HSE run on zinc-blende gallium(III) arsenide, O–H defect pair (O_{As}–H_{i}), charge +1, spin 1/2, about Cs symmetry, nucleus: As with 4 Ga at 2.45 Å, 6.09 Å from the atom with the most spin, mean of 2 alike (remark: this charge is never the stable one; the isotropic part lacks core polarization; in a test radical the isotropic part was over 25% off the all-electron value) finished: smallest-magnitude principal value of the ⁷⁵As hyperfine tensor = 27.7 MHz, ⁷⁵As hyperfine principal component A_2 (ordered by magnitude) = 28.5 MHz, ⁷⁵As A-tensor principal value A_3 (ordered by increasing magnitude) = 46.0 MHz